DFT results

Cd3ZnSTe3 (P3m1) by PBEsol -> polycrystalline shear modulus in the Voigt-Reuss-Hill approximation 16.12 GPa, polycrystalline Young's modulus (Hill) 43.31 GPa, C11 67.97 GPa, C12 36.41 GPa, C13 31.11 GPa
Mg₂PbGeAs₄ (I-4) by PBEsol -> polycrystalline shear modulus in the Voigt-Reuss-Hill approximation 20.88 GPa, polycrystalline Young's modulus (Hill) 55.07 GPa, C11 69.58 GPa, C12 41.13 GPa, C13 42.19 GPa
SrPtZn (P-6m2) by PET-OMAD-S (machine-learned potential) -> polycrystalline shear modulus in the Voigt-Reuss-Hill approximation 22.99 GPa, polycrystalline Young's modulus (Hill) 61.72 GPa, C11 126.8 GPa, C12 85.22 GPa, C13 39.88 GPa, C33 65.60 GPa
Mg₂AlNO₂ (Cmc2₁) by PBEsol -> polycrystalline shear modulus in the Voigt-Reuss-Hill approximation 62.98 GPa, polycrystalline Young's modulus (Hill) 163.9 GPa, Voigt-Reuss-Hill Poisson ratio ν_VRH 0.301, longitudinal acoustic velocity (polycrystalline average) 8.693 km/s, S-wave velocity of the polycrystalline material 4.635 km/s